With LDA, we obtain for ordered WS1.5Se0.5 (No. 11) (remark: doubtful: it includes the strain energy of another functional's geometry) an energy relative to the Pmm2 order of -0.379 meV/atom.